Calculated properties

TlTbTe2 (R-3m), electrons by HSE => maximum PF/τ at room temperature 26 ×10¹⁰ W/(m K² s), maximum PF/τ at 600 K 55 ×10¹⁰ W/(m K² s), maximum PF/τ at 900 K 79 ×10¹⁰ W/(m K² s)
ordered Cd0.5Zn0.5Te (Cm, monoclinic), hole transport by r²SCAN + spin-orbit coupling => maximum power factor divided by relaxation time at room temperature with a Seebeck coefficient magnitude of at least 100 μV/K 4.9 ×10¹⁰ W/(m K² s)
Bi2GeSe4 (R3m, rhombohedral), electron carriers by r²SCAN + spin-orbit coupling (remark: The undoped crystal's own electrons and holes change the coefficient by 10 μV/K or more up to 10¹⁹ per cm³ at 300 K, up to 10²⁰ at 600 K and up to 10²⁰ at 900 K, and the second set's often at heavier doping and lower temperature too. Those values, of which some even have their sign reversed, hang on the overlap, and on giving electrons and holes the same relaxation time. r2SCAN can close a real gap. HSE06 gives these bands a gap of 0.03 eV) => maximum PF/τ at room temperature 9.5 ×10¹⁰ W/(m K² s), maximum PF/τ at 600 K 24 ×10¹⁰ W/(m K² s), maximum PF/τ at 900 K 36 ×10¹⁰ W/(m K² s)
La2O2(CO3) (C2/c, monoclinic), electron carriers by r²SCAN + spin-orbit coupling => maximum PF/τ at room temperature 11 ×10¹⁰ W/(m K² s), maximum PF/τ at 600 K 21 ×10¹⁰ W/(m K² s), maximum PF/τ at 900 K 26 ×10¹⁰ W/(m K² s)
BiScO3 (C2/c, monoclinic), electron carriers by HSE06 + spin-orbit coupling => maximum PF/τ at room temperature 3.3 ×10¹⁰ W/(m K² s), maximum PF/τ at 600 K 9.0 ×10¹⁰ W/(m K² s), maximum PF/τ at 900 K 17 ×10¹⁰ W/(m K² s)
SrGa2B2O7 (Cmcm, orthorhombic), electron carriers by r²SCAN + spin-orbit coupling => maximum PF/τ at room temperature 2.7 ×10¹⁰ W/(m K² s), maximum PF/τ at 600 K 7.6 ×10¹⁰ W/(m K² s), maximum PF/τ at 900 K 14 ×10¹⁰ W/(m K² s)
Mg3WO6 (R-3, rhombohedral), hole transport by HSE06 + spin-orbit coupling (remark: The holes are so heavy that they may hop rather than move in bands, which the calculation assumes) => maximum PF/τ at room temperature 14 ×10¹⁰ W/(m K² s), maximum PF/τ at 600 K 17 ×10¹⁰ W/(m K² s), maximum PF/τ at 900 K 18 ×10¹⁰ W/(m K² s)
GaAlSbAs (R3m, rhombohedral), electron carriers by HSE06 + spin-orbit coupling => maximum power factor divided by relaxation time at room temperature with a Seebeck coefficient magnitude of at least 100 μV/K 0.75 ×10¹⁰ W/(m K² s), maximum power factor divided by relaxation time at 600 K with a Seebeck coefficient magnitude of at least 100 μV/K 2.3 ×10¹⁰ W/(m K² s), maximum power factor divided by relaxation time at 900 K with a Seebeck coefficient magnitude of at least 100 μV/K 4.7 ×10¹⁰ W/(m K² s)
Ag2CdGeS4 (Pmn21), holes by r²SCAN + spin-orbit coupling (remark: The undoped crystal's own electrons and holes change the coefficient by 10 μV/K or more up to 10¹⁸ per cm³ at 900 K, and the second set's often at heavier doping and lower temperature too. Those values hang on the gap, and on giving electrons and holes the same relaxation time. r2SCAN usually makes a gap too narrow. HSE06 gives these bands a gap of 1.75 eV) => maximum PF/τ at room temperature 9.2 ×10¹⁰ W/(m K² s), maximum PF/τ at 600 K 24 ×10¹⁰ W/(m K² s), maximum PF/τ at 900 K 35 ×10¹⁰ W/(m K² s)
normal spinel Mg2TiO4, hole transport by HSE06 + spin-orbit coupling => maximum PF/τ at room temperature 48 ×10¹⁰ W/(m K² s), maximum PF/τ at 600 K 55 ×10¹⁰ W/(m K² s), maximum PF/τ at 900 K 53 ×10¹⁰ W/(m K² s)
BaCuScSe3 (Cmcm), holes by HSE06 + spin-orbit coupling => maximum power factor divided by relaxation time at room temperature with a Seebeck coefficient magnitude of at least 100 μV/K 3.1 ×10¹⁰ W/(m K² s)
GaNbF6 (R-3, rhombohedral), electron carriers by HSE06 + spin-orbit coupling (remark: The electrons are so heavy that they may hop rather than move in bands, which the calculation assumes) => maximum PF/τ at room temperature 12 ×10¹⁰ W/(m K² s), maximum PF/τ at 600 K 11 ×10¹⁰ W/(m K² s), maximum PF/τ at 900 K 8.4 ×10¹⁰ W/(m K² s)